Computed values

r2SCAN+rVV10 run on α-cristobalite SiO2(101) with 4.9 single silanols per nm², surface O atom (bonded to Si, and to Hf of the adsorbate; 0.3 Å below the adsorbate-free surface's top heavy atom) beside the adsorbed product of the step O-Hf(NEtMe)3* + MeOH → O-Hf(NEtMe)2(OMe)* + HNEtMe (earlier: Hf(NEtMe)4 binds at O-H and loses NEtMe as HNEtMe), coverage 0.61 per nm² (remark: the product may have lower forms) finished: O–Si bond length = 1.59 Å, d(O–Hf_ads) = 1.98 Å